{"compound": "Ca/Mo co-substituted Pca2₁ ZrO2 (Ca on 3.12% of cation sites, Mo on 3.12% of cation sites)", "system": "stress-free, one quasi-random Zr30CaMoO64 cell, single domain, axis 1 the long one and 3 along the polarization as counted from fluorite", "method": "r²SCAN+rVV10", "remark": "not checked against measurements", "piezoelectric tensor component d33 [pm/V]": -2.8, "piezoelectric tensor component d31 [pm/V]": -5.1, "piezoelectric tensor component d32 [pm/V]": -3.2, "piezoelectric tensor component d15 [pm/V]": -3.8, "piezoelectric tensor component d24 [pm/V]": 9.3, "effective piezoelectric coefficient d33,f of a clamped film along c [pm/V]": -5.24}
{"compound": "lanthanum-doped wurtzite Al0.67Sc0.33N (2.08% of cation sites)", "system": "stress-free, one quasi-random Al31Sc16LaN48 cell, single domain", "method": "hybrid DFT (HSE06)", "remark": "the same calculation in r2SCAN+rVV10 missed its lab check", "piezoelectric tensor component d33 [pm/V]": 22.7, "piezoelectric tensor component d31 [pm/V]": -8.2, "piezoelectric tensor component d15 [pm/V]": -3.0, "effective piezoelectric coefficient d33,f of a clamped film along c [pm/V]": 12.30}